First-principles data

bond scission in adsorbed HfNF yielding HfF* + N* on the Hf/N termination of HfN(100) by rev-vdW-DF2 (remark: the saddle has no imaginary mode on a rigid slab; the program warned about an electronic state) => Hf-N distance in the transition state (breaking bond) 3.23 Å, net Bader charge on the adsorbate in the transition state -1.07 e, zero-point correction to the forward barrier -0.03 eV